Calculated properties

1. wurtzite AlN:O with 6.25% anion-site substitution and 2.08% of cation sites vacant for charge compensation, (0001) film at -1% biaxial strain, Al47N45O3 cell: r2SCAN+rVV10 mean Bader net atomic charge on aluminum 2.51 e, mean Bader net atomic charge on nitrogen -2.50 e, mean Bader net atomic charge on oxygen -1.75 e
2. zinc blende Al0.83Sc0.17N with Lu on 16.7% of the cation sites, stress-free, one quasi-random Al32Sc8Lu8N48 cell: r2SCAN+rVV10 mean Bader net atomic charge on aluminum 2.48 e, mean Bader net atomic charge on scandium 1.86 e, mean Bader net atomic charge on lutetium 1.90 e, mean Bader net atomic charge on nitrogen -2.28 e
3. (Ti, C)-codoped Al0.67Sc0.33N in the layered hexagonal structure (buckling fixed at zero, 2.08% cation and 2.08% anion substitution, respectively), stress-free, one quasi-random Al31Sc16TiCN47 cell: r2SCAN+rVV10 mean Bader net atomic charge on aluminum 2.51 e, mean Bader net atomic charge on scandium 1.87 e, mean Bader net atomic charge on titanium 1.94 e, mean Bader net atomic charge on nitrogen -2.29 e, mean Bader net atomic charge on carbon -2.18 e
4. cubic rocksalt (B1) Al0.83Sc0.17N with 16.7% indium substitution on the cation sublattice, stress-free, one quasi-random Al32Sc8In8N48 cell: r2SCAN+rVV10 mean Bader net atomic charge on aluminum 2.52 e, mean Bader net atomic charge on scandium 1.91 e, mean Bader net atomic charge on indium 1.69 e, mean Bader net atomic charge on nitrogen -2.28 e
5. Al-doped, O-deficient tetragonal Hf0.5Zr0.5O2 (P42/nmc) with Al on 6.25% of cation sites and compensating vacancies on 1.56% of O sites, clamped to the polar phase's (111) plane at -2% biaxial strain, in its own lowest orientation, one quasi-random Hf15Zr15Al2O63 cell: r2SCAN+rVV10 (remark: the tetragonal cell is distorted, and is tetragonal only on average) mean Bader net atomic charge on aluminum 2.59 e, mean Bader net atomic charge on hafnium 2.72 e, mean Bader net atomic charge on zirconium 2.69 e, mean Bader net atomic charge on oxygen -1.37 e
6. Si/C co-substituted wurtzite Al0.75Sc0.25N (2.08% of cation sites Si, 2.08% of anion sites C), stress-free, one quasi-random Al35Sc12SiCN47 cell: r2SCAN+rVV10 mean Bader net atomic charge on aluminum 2.49 e, mean Bader net atomic charge on scandium 1.89 e, mean Bader net atomic charge on silicon 3.06 e, mean Bader net atomic charge on nitrogen -2.34 e, mean Bader net atomic charge on carbon -3.02 e
7. planar-constrained hexagonal h-AlN doped with Si on 18.8% of cation sites and charge-balanced by 6.25% cation vacancies, stress-free, one quasi-random Al36Si9N48 cell: r2SCAN+rVV10 mean Bader net atomic charge on aluminum 2.53 e, mean Bader net atomic charge on silicon 3.16 e, mean Bader net atomic charge on nitrogen -2.49 e
8. m-phase Hf0.5Zr0.5O2 (P21/c), Al dopant at 6.25% of cation sites, O vacancies at 1.56% (charge-compensating) and 3.12% (uncompensated) of O sites, stress-free, one quasi-random Hf15Zr15Al2O61 cell: r2SCAN+rVV10 mean Bader net atomic charge on aluminum 2.59 e, mean Bader net atomic charge on hafnium 2.66 e, mean Bader net atomic charge on zirconium 2.58 e, mean Bader net atomic charge on oxygen -1.37 e
9. wurtzite AlN with In on 16.7% of the cation sites, (0001) film at +1% biaxial strain, one quasi-random Al40In8N48 cell: r2SCAN+rVV10 mean Bader net atomic charge on aluminum 2.50 e, mean Bader net atomic charge on indium 1.55 e, mean Bader net atomic charge on nitrogen -2.34 e
10. In-doped layered hexagonal Al0.67Sc0.33N (2.08% of cation sites, layers held flat), stress-free, one quasi-random Al31Sc16InN48 cell: r2SCAN+rVV10 mean Bader net atomic charge on aluminum 2.51 e, mean Bader net atomic charge on scandium 1.88 e, mean Bader net atomic charge on indium 1.56 e, mean Bader net atomic charge on nitrogen -2.28 e
11. Ga-doped layered hexagonal Al0.75Sc0.25N (16.7% of cation sites, layers held flat), clamped to the wurtzite phase's (0001) plane at 0% biaxial strain, one quasi-random Al28Sc12Ga8N48 cell: r2SCAN+rVV10 mean Bader net atomic charge on aluminum 2.52 e, mean Bader net atomic charge on gallium 1.71 e, mean Bader net atomic charge on scandium 1.86 e, mean Bader net atomic charge on nitrogen -2.22 e
12. layered hexagonal (held flat) AlN with Mg on 16.7% of the cation sites and V on 8.33% of the cation sites, stress-free, one quasi-random Al36Mg8V4N48 cell: r2SCAN+rVV10 mean Bader net atomic charge on aluminum 2.52 e, mean Bader net atomic charge on magnesium 1.71 e, mean Bader net atomic charge on vanadium 2.01 e, mean Bader net atomic charge on nitrogen -2.34 e
13. wurtzite AlN with Si on 2.08% of the cation sites and C on 2.08% of the anion sites, stress-free, one quasi-random Al47SiCN47 cell: r2SCAN+rVV10 mean Bader net atomic charge on aluminum 2.50 e, mean Bader net atomic charge on silicon 3.08 e, mean Bader net atomic charge on nitrogen -2.50 e, mean Bader net atomic charge on carbon -3.05 e
14. (Zn, Zr)-codoped AlN in the rocksalt structure (16.7% and 16.7% of cation sites, respectively), stress-free, one quasi-random Al32Zn8Zr8N48 cell: r2SCAN+rVV10 mean Bader net atomic charge on aluminum 2.53 e, mean Bader net atomic charge on zirconium 2.36 e, mean Bader net atomic charge on zinc 1.17 e, mean Bader net atomic charge on nitrogen -2.27 e
15. zinc blende AlN with O on 6.25% of the anion sites and compensating vacancies on 2.08% of the cation sites, stress-free, Al47N45O3 cell: r2SCAN+rVV10 mean Bader net atomic charge on aluminum 2.50 e, mean Bader net atomic charge on nitrogen -2.49 e, mean Bader net atomic charge on oxygen -1.75 e
16. B-doped layered hexagonal Al0.67Sc0.33N (4.17% of cation sites, layers held flat), stress-free, one quasi-random Al30Sc16B2N48 cell: r2SCAN+rVV10 mean Bader net atomic charge on aluminum 2.51 e, mean Bader net atomic charge on scandium 1.88 e, mean Bader net atomic charge on boron 2.19 e, mean Bader net atomic charge on nitrogen -2.29 e